{"formula": "Ti₄Pt₄GeSi₃", "sg": "R3m", "case": "neutral Pt-on-Ti antisite (PtTi) (site 1 of 4), relative to the pure elements, supercell of 36 atoms", "xc": "optB88-vdW", "remark": "doubtful: it includes the strain energy of another functional's geometry", "formation energy E_f [eV]": 4.0}
{"formula": "Pd₂AuCu₂", "case": "(001)-cut slab, thickness ≈ 9 Å, indexed as {110} in the underlying tetragonal cell, Zn substituted for the outermost Pd", "xc": "GGA-PBEsol", "⟨d_NN⟩ [Å]": 2.522, "vertical distance between the top and bottom atoms [Å]": 7.179, "substituent–host NN distance in the slab [Å]": 2.474}
{"formula": "TiHf2NbC4", "sg": "P2/m", "case": "neutral Hf-on-Nb antisite, 32-atom cell", "xc": "r²SCAN", "mean radial displacement of the defect's first coordination shell (positive outward) [Å]": 0.028, "maximum host-atom displacement [Å]": 0.030}
{"formula": "Al3As2Sb", "sg": "Pm", "case": "neutral As vacancy (site 4 of 4), 48-atom cell, from the pure elements", "xc": "GGA-PBEsol", "remark": "doubtful", "formation energy E_f [eV]": 3.8}